Calculated properties

According to RPBE, the neutral oxygen vacancy (next to 4 In) in copper indium oxide (CuIn5O8) (F-43m) (28-atom supercell, referenced to the pure elements) has a ΔE_f of 3.52 eV. At the HSE06@PBE level, the (001) surface plane of lithium aluminum oxide (LiAlO2) (P41212) (7.9 Å thick layer) shows a calculated minimum vertical band gap of 5.418 eV.